formula & symmetry & system & theory & remark & result \\
\hline
Pnna BiNbO4(100) on C2/c SnNb2O6(100), fit 2 & - & - & r²SCAN+rVV10 & - & separation work 0.556 J/m2; closest atomic contact across the interface 2.19 Å; interface dipole Δ -0.146 eV \\
face-centered cubic Al(111) covered by hexagonal Mg(0001) & - & - & r²SCAN+rVV10 & - & separation work 1.43 J/m2; closest atomic contact across the interface 2.76 Å; contact potential difference (CPD) -0.265 eV \\
cubic InSb(111)A covered by trigonal CaMg₂Sb₂(0001) & - & - & r²SCAN+rVV10 & - & separation work 0.879 J/m2; closest atomic contact across the interface 2.86 Å; interface dipole Δ -0.340 eV \\
Fm-3m LiCl(100) on Fm-3m YN(100), fit 2 & - & - & r²SCAN+rVV10 & - & separation work 0.310 J/m2; closest atomic contact across the interface 3.20 Å; interface dipole Δ -0.0931 eV \\
V(110) in contact with Nb₂C(01−11) & - & - & r²SCAN+rVV10 & - & ideal work of separation (W_sep) 4.67 J/m2; work of adhesion (capped at twice the metal surface energy) 4.67 J/m2; θc 53.3 degrees; film–substrate separation 1.69 Å \\
fcc Cu(111) covered by trigonal ZrTe₂(0001) & - & - & r²SCAN+rVV10 & - & separation work 1.15 J/m2; closest atomic contact across the interface 2.53 Å; contact potential difference (CPD) 0.00472 eV \\
trigonal MgO₂H₂(0001) deposited on cubic CdTe(111)A, fit 3 & - & - & r²SCAN+rVV10 with HSE06 band edges & - & valence-band edge of MgO₂H₂ above that of CdTe -1.01 eV; conduction-band edge of MgO₂H₂ above that of CdTe 4.24 eV \\
Fe(110) in contact with KTaO₃(110) & - & - & r²SCAN+rVV10 & - & film–substrate separation 1.36 Å \\
InₓGa₁₋ₓAs (x = 0.3125)/InₓGa₁₋ₓP (x = 0.6875) on a (001) In₀.₂₅Ga₀.₇₅As substrate & - & - & HSE06 + spin-orbit coupling & - & conduction-band edge of In₀.₆₈₇₅Ga₀.₃₁₂₅P above that of In₀.₃₁₂₅Ga₀.₆₈₇₅As 0.322 eV; valence-band edge of In₀.₃₁₂₅Ga₀.₆₈₇₅As above that of In₀.₆₈₇₅Ga₀.₃₁₂₅P 0.471 eV; calculated band gap of In₀.₃₁₂₅Ga₀.₆₈₇₅As 0.809 eV; calculated band gap of In₀.₆₈₇₅Ga₀.₃₁₂₅P 1.60 eV \\
monoclinic SrSiO₃(100) covered by B1 KF(100), fit 2 & - & - & r²SCAN+rVV10 & - & separation work 0.623 J/m2; closest atomic contact across the interface 2.43 Å; interface dipole Δ -0.755 eV \\
fcc Cu(100)/ferroelectric orthorhombic HfO₂(100) interface & - & - & r²SCAN+rVV10 with HSE06 band edges & this method failed a lab check: a barrier's change between two metals on one substrate & Schottky barrier to the conduction band 1.63 eV; Schottky barrier to the valence band 4.41 eV \\
F-43m GaP(110) on I-42d CuInS2(110) & - & - & r²SCAN+rVV10 & - & separation work 1.64 J/m2; closest atomic contact across the interface 2.24 Å; interface dipole Δ 0.00804 eV \\
CoSi₂ in contact with InAs(001) & - & - & r²SCAN with HSE06 band edges & this method failed a lab check: a barrier's change between two contacts on one III–V crystal; this method failed a lab check: a barrier's change between two nitrides or other such compounds on Si or Ge & Schottky barrier to the conduction band -0.308 eV; Schottky barrier to the valence band 0.558 eV \\
Ni & No. 225 & no spin & r2SCAN meta-GGA & - & ΔHf 0.12 eV/atom \\
P4/nmm HfSiS(001) on Fm-3m LiH(100) & - & - & r²SCAN+rVV10 & - & closest atomic contact across the interface 2.77 Å; interface dipole Δ 0.294 eV \\
tetragonal Cu₂WS₄(001) covered by orthorhombic SiS₂(010) & - & - & r²SCAN+rVV10 & - & separation work 0.281 J/m2; closest atomic contact across the interface 3.65 Å; interface dipole Δ 0.00378 eV \\